compound & space group & system & measured & theory & remark & result \\
\hline
ordered Hf$_{0.5}$Ti$_{0.5}$Si$_2$ & P2/c & - & - & PBEsol & - & lattice constant a 4.843 Å; lattice constant b 8.688 Å; lattice constant c 4.840 Å; density 6.329 g/cm³; mean distance to the nearest neighbour 2.555 Å; β of the conventional cell 119.2 ° \\
antifluorite potassium hexabromorhenate & - & - & a = 10.385 Å (K2PtCl6 type), density 4.4 g/cm³ (J1_1 type, X-ray density) & PBE & not the ground state & lattice constant a 10.65 Å; density 4.093 g/cm³; mean distance to the nearest neighbour 2.806 Å; shortest distance from K to its first shell of neighbours 3.767 Å; longest distance from K to its first shell of neighbours 3.767 Å \\
ordered GaAs$_{0.5}$Sb$_{0.5}$ & P$\bar{4}$m2 & under 3 GPa pressure & - & PBE & - & lattice constant a 5.244 Å; lattice constant c 3.029 Å; density 6.700 g/cm³; mean distance to the nearest neighbour 2.705 Å; shortest distance from Sb to its first shell of neighbours 2.807 Å; longest distance from Sb to its first shell of neighbours 3.314 Å \\
Ti$_2$Nb$_3$VN$_6$ & P3m1 & (0001) biaxial strain, ε = +3% & - & PBEsol & - & lattice constant a 3.095 Å; lattice constant c 14.52 Å; density 7.022 g/cm³; mean distance to the nearest neighbour 2.142 Å; shortest distance from V to its first shell of neighbours 2.076 Å; longest distance from V to its first shell of neighbours 2.129 Å \\
Hf$_4$WC$_5$ & R$\bar{3}$m & (0001) biaxial strain, ε = -1% & - & PBEsol & - & lattice constant a 3.181 Å; lattice constant c 39.67 Å; density 13.73 g/cm³; mean distance to the nearest neighbour 2.249 Å; shortest distance from Hf to its first shell of neighbours 2.267 Å; longest distance from Hf to its first shell of neighbours 2.291 Å \\
Pd$_8$Pb$_3$Si & P$\bar{6}$m2 & - & - & r2SCAN & - & lattice constant a 4.526 Å; lattice constant c 11.72 Å; density 11.98 g/cm³; mean distance to the nearest neighbour 2.628 Å; shortest distance from Pb to its first shell of neighbours 2.613 Å; longest distance from Pb to its first shell of neighbours 3.107 Å \\
Fe$_2$CoNiB$_4$ & Pm & (010) biaxial strain, ε = +3% & - & PBEsol & - & lattice constant a 4.057 Å; lattice constant b 2.901 Å; lattice constant c 5.361 Å; density 7.175 g/cm³; mean distance to the nearest neighbour 1.944 Å; shortest distance from Co to its first shell of neighbours 2.101 Å \\
Fe$_3$PtPdNi & Amm2 & - & - & PBE & - & lattice constant a 2.674 Å; lattice constant b 7.379 Å; lattice constant c 15.96 Å; density 11.13 g/cm³; mean distance to the nearest neighbour 2.578 Å; shortest distance from Fe to its first shell of neighbours 2.529 Å \\